DFT results

PtTiCuAl3 (space group Pmm2) by DFT-PBEsol → computed bandgap energy 0.00 eV
strontium palladium fluoride SrPdF6 (space group #148) by GW (G₀W₀@HSE06) → computed bandgap energy 6.98 eV
tantalum nickel silicide TaNiSi (space group #216), ε_biax = +1% in the (001) plane by MACE-MPA-0 (machine-learned potential) (remark: without LO-TO splitting) → top zone-centre optical mode 309 1/cm
ZnAl2Te4 (space group I-4) by DFT-r2SCAN (remark: without LO-TO splitting) → top zone-centre optical mode 326 1/cm